Formula, Symmetry, System, Theory, Remark, Result
AgPt₇, #225, -, TASK, -, electronic density of states near the Fermi level (within about 0.4 eV) 1.086 states/eV per atom
NbW₇, #123, "Mo-for-W substitution (site 4 of 4), on 1 of 28 sublattice sites", rev-vdW-DF2, -, electronic density of states near the Fermi level (within about 0.4 eV) 0.420 states/eV per atom
CuHf₆Te₂, -, "slab model of the (10-10) surface, thickness t ≈ 13 Å (ordered-cell indices)", hybrid DFT (HSE06), -, work function Φ 3.7 eV
La₂O₁₂Y₂Zr₃, #148, "Lu-for-La substitution, on 1 of 4 sublattice sites", DFT (PBEsol), -, ΔE_sub 0.1 eV
In₂Pd₂Sc, #164, "neutral In vacancy defect, 30-atom supercell, elemental reference states", PET-OMat-S (machine-learned potential), -, defect formation enthalpy ΔHf 1.9 eV
Nb₂Si₆Ti, #21, "As-for-Si substitution (next to 4 Nb, 9 Si and 1 Ti), on 1 of 24 sublattice sites", r²SCAN+D3(BJ)-ATM, doubtful: it includes the strain energy of another functional's geometry, ΔE_sub 0.1 eV
As₂CaNi₂Y, #164, -, PET-OMat-S (machine-learned potential), -, E_form -0.9 eV atom⁻¹
BO₅PSr, #144, "Ge-for-P substitution, on 1 of 9 sublattice sites", hybrid DFT (HSE06), -, theoretical maximum gap around the Fermi energy 6.375 eV; net magnetic moment of the simulation cell (spin only) 1 Bohr magnetons; largest on-site spin moment 0.278 Bohr magnetons
(100)-oriented BiCa₂Pd₂ surface, #15, film 19.4 angstroms in thickness, DFT (r2SCAN), -, work function Φ 2.9 eV
ordered As₂Te₀.₅S₂.₅, #8, -, PET-OMat-S+D3(BJ) (machine-learned potential), -, V/N 22 Å³/atom
Ba2SiTe4, P21/m, "Sr substituting for Ba (site 2 of 2), 1 in 8", DFT (r2SCAN), -, ΔE_sub 0.6 eV
RbZnP, P-6m2, "(11-20) surface, 12.2 Å film", MACE-MPA-0 (machine-learned potential), -, surface energy 0.4 J/m2